DFT results

Within PBE, WAl5 (10-10) (P6322) (8.5 Å film) is found to have a nearest-neighbor distance averaged over all atoms of 2.672 Å, a slab thickness d between the centres of the outermost atoms of 7.191 Å and a minimum interatomic distance of 2.600 Å.
Within PBEsol, Ti2Nb3CN4 (010) (Immm) (6.5 Å film) is found to have a nearest-neighbor distance averaged over all atoms of 2.089 Å, a slab thickness d between the centres of the outermost atoms of 4.547 Å and a minimum interatomic distance of 1.993 Å.